First-principles data

With HSE06, we obtain for N2 O11 Sr2 Ti6 [Cm, No. 8] a theoretical least direct gap of 3.44 eV and a theoretical band gap with spin-orbit coupling of 3.16 eV.

Calculations on RbPmMgBr6 [P-31c] with r2SCAN+rVV10 yield a mean electron mass of 2.60 m_e.

Calculations on Ir1 Rh1 Ti4 [C2/m, No. 12] with r2SCAN yield a colour CIELAB (L*) of 82, a colour CIELAB (a*) of -3, a colour CIELAB (b*) of 5 and a colour CIELAB (C*) of 6.

With r2SCAN, we obtain for La3Sc2Ga3O12 garnet a bulk modulus of 152 GPa.

With r2SCAN+rVV10, we obtain for Ac1 Cs1 Se3 Zn1 [Cmcm, No. 63] a mean Bader charge (Cs) of 0.81 e, a mean Bader charge (Zn) of 0.72 e, a mean Bader charge (Ac) of 2.00 e and a mean Bader charge (Se) of -1.18 e.

With r2SCAN, we obtain for Ca2 Mg1 Sb2 [P2_1/c, No. 14] a r2SCAN gap without the coupling of 1.14 eV.

Calculations on La2Ge2Se [R-3m] with r2SCAN+rVV10 yield an energy of formation of -1.4 eV/atom.

With r2SCAN+rVV10 shifted to the HSE06 gap, we obtain for C12H16ClN3O2S [P-1] a refractive index at 589 nm (at 21° from b) of 1.55, a refractive index at 589 nm (at 26° from a) of 1.91 and a refractive index at 589 nm (at 33° from c) of 2.04.

Calculations on Ba2 O6 Pd1 Ti1 [Fm-3m, No. 225] with r2SCAN yield an elastic constant (C11) of 295 GPa, an elastic constant (C12) of 108 GPa and an elastic constant (C44) of 107 GPa.

With r2SCAN, we obtain for the 119Sn Mössbauer spectrum of Nb6SnSb [Pm-3] an isomer shift against CaSnO3 or SnO2 (Sn) of 1.38 mm/s and a quadrupole splitting (Sn) of 0.00 mm/s.

With r2SCAN, we obtain for Sc2Pd2Al [Immm] a reflectance (450 nm) of 39 %, a reflectance (550 nm) of 44 %, a reflectance (633 nm) of 56 % and a reflectance (650 nm) of 58 %.

Calculations on Ir1 Se2 Ti6 [P-62m, No. 189] with r2SCAN yield an electrons per atom (filled shells, Ti 3d) of 3.0, a band centre from the Fermi level (filled shells, Ti 3d) of -1.75 eV, an electrons per atom (filled shells, Ir 5d) of 7.9, a band centre from the Fermi level (filled shells, Ir 5d) of -3.81 eV, an electrons per atom (filled shells, Se 4p) of 4.5 and a band centre from the Fermi level (filled shells, Se 4p) of -5.86 eV.